Dy:ZrO2 in the antipolar Pbca phase, 18.8 cation% Dy, with compensating V_O on 4.69% of O sites, σ = 0, single SQS configuration, Zr26Dy6O61 by HSE06 on r²SCAN+rVV10 geometries (remark: not checked against measurements; the antipolar phase is strongly distorted; a more distorted form of the stress-free antipolar phase is lower; 4f levels left out) => calculated bandgap (counting any defect levels) 4.98 eV
polar orthorhombic (Pca21) ZrO2 with Al on 6.25% of the cation sites and compensating vacancies on 1.56% of the O sites, stress-free, one quasi-random Zr30Al2O63 cell, single domain, axis 1 the long one and 3 along the polarization as counted from fluorite by r²SCAN (remark: not checked against measurements; functionals disagree widely) => piezoelectric constant e33 -1.07 C/m²
4H-SiC (space group P63mc), O on C's site next to O on C's site, 4H polytype, charge -1, spin 1/2, on the hexagonal site of C and the hexagonal site of C, about C1 symmetry, nucleus: Si with 3 C at 1.90 to 1.95 Å, 2.98 Å from the atom with the most spin by PBEsol on HSE06 geometries => net spin within the atom's Voronoi cell 0.095 electrons
one Ga adatom on unsupported monolayer graphene bearing a divacancy in the 555-777 configuration, at the energy maximum along the penetration reaction coordinate by r²SCAN+rVV10 => magnitude of z relative to the sheet midplane 1.01 Å, Ga Bader charge 1.13 e, local magnetic moment on the Ga atom from Hirshfeld partitioning 0.00 μB, M_tot 0 μB, shortest Ga-C distance 1.91 Å, ΔE_def(sheet) 8.32 eV
SiCl4 on the fluorinated rutile TiO2(110) surface carrying 5.2 terminal and 5.2 bridging F atoms per nm², non-dissociative adsorption, θ = 0.87 nm⁻² by RPBE-D3//r²SCAN+rVV10 (remark: not checked against measurements; depends on the slab's thickness; the surface is metastable, as it has a lower form) => adsorption energy, negative when adsorption is favourable -0.36 eV
pre-reactive complex in the gas-phase insertion reaction of GaF3 with SiF2 to give Ga(SiF3)F2, total electron spin 0 by ωB97X-D3(BJ) => d(Ga–F) for the bond broken by the reaction 1.90 Å, Mayer bond order of the reaction's scissile Ga–F bond 0.54, Ga-Si bond distance (bond that forms during the reaction) 2.93 Å, Mayer bond order of the Ga–Si bond formed in the reaction 0.06, Si-F bond distance (bond that forms during the reaction) 1.87 Å, Mayer bond order of the Si–F bond formed in the reaction 0.55
gas-phase dissociation MoCpBr⁺ → MoBr + Cp⁺ by ωB97M-V//ωB97X-D3(BJ) (remark: not checked against measurements) => reaction energy for dissociation at 0 K 5.49 eV
gas-phase ionizing electron–ZnCl(OAc) collision yielding ZnCl + OAc⁺ + 2e (fragment ion rearranged) by PBE0-D3(BJ)//ωB97X-D3(BJ) (remark: not checked against measurements) => thermodynamic threshold (T = 0 K) 12.00 eV
the fourth intermediate in the aqueous cleavage of the Si-N bond of SiF2-NH in the ring SiF2NH(SiH2NH)2 (a cluster model of silicon nitride) by acid hydrolysis with H3O⁺, 3 further explicit waters, etchant at 1 mol/L, associative path; at this point: adduct by B3LYP-D4/C-PCM => Si–N distance to the leaving group 1.752 Å, interatomic distance between Si and O in the new bond 1.668 Å, angle between the newly formed bond and the leaving-group bond 122 °
amorphous In-Zn-O with In:Zn = 1:5, O atom (bonded to 1 In and 2 Zn at 1.92 to 2.12 Å), non-defective cell, melt-quench realization 1 by r²SCAN (remark: such values missed their lab check; a learned potential made the glass) => NQCC C_Q for ¹⁷O 3.50 MHz, asymmetry η_Q of the quadrupole coupling tensor 0.89
the gas-phase dissociative ionization e⁻ + CoFCl → CoF⁺ + Cl + 2 e⁻ by B2GP-PLYP-D3(BJ)//ωB97X-D3(BJ) (remark: not checked against measurements) => thermodynamic threshold (T = 0 K) 12.93 eV
tetragonal (P42/nmc) ZrO2 with Sc on 6.25% of the cation sites and compensating vacancies on 1.56% of the O sites, clamped to the polar phase's (111) plane at -3% biaxial strain, in its own lowest orientation, one quasi-random Zr30Sc2O63 cell by r²SCAN+rVV10 (remark: the tetragonal cell is distorted, and is tetragonal only on average) => effective coordination number of Sc 6.0, average first-shell bond length of Sc 2.134 Å, effective coordination number of Zr 6.4, average first-shell bond length of Zr 2.137 Å, effective coordination number of O 3.3, average first-shell bond length of O 2.138 Å